DFT results

Hf2VRh (space group Cmmm, orthorhombic) was studied in MACE-MPA-0 (machine-learned potential), where its energy relative to the P4/mmm order with 33% unlike pairs equals 6.960 meV/atom.